Simulation summary

Si(100)-(2×1), with one H on each dimer atom, surface Si atom (bonded to H and Si, and to 2 O of the adsorbate; 1.2 Å above the adsorbate-free surface's top heavy atom) beside reacted RuO4 (split into O2Ru (on Si) and 2 × O (on Si)), coverage 0.85 per nm² / r2SCAN ΔSCF on r2SCAN+rVV10 geometries (remark: its lab check passed, but had no case like this; other products may be lower) / Si 2p3/2 BE (vs. E_vac of the adsorbate-free surface, one-point calibration to experiment): 105.66 eV / ΔBE(Si 2p3/2) vs. the substrate peak: 1.81 eV / initial-state contribution to the Si 2p3/2 core-level shift relative to the substrate peak: 0.78 eV / Si 2p3/2 core-level shift from the substrate line (final-state part only): 1.03 eV
α-cristobalite SiO2(101) with 4.9 Q³ silanols/nm², surface Si atom (bonded to 3 O, and to S of the adsorbate; 1.8 Å below the adsorbate-free surface's top heavy atom) beside the adsorbed product of the step OH* + EtSH → SEt* + H2O, 0.61 nm⁻² coverage / r2SCAN ΔSCF on r2SCAN+rVV10 geometries (remark: its lab check passed, but had no case like this; the product may have lower forms) / Si 2p3/2 BE (vs. E_vac of the adsorbate-free surface, one-point calibration to experiment): 108.35 eV / ΔBE(Si 2p3/2) vs. the substrate peak: -0.29 eV / initial-state contribution to the Si 2p3/2 core-level shift relative to the substrate peak: 0.10 eV / Si 2p3/2 core-level shift from the substrate line (final-state part only): -0.39 eV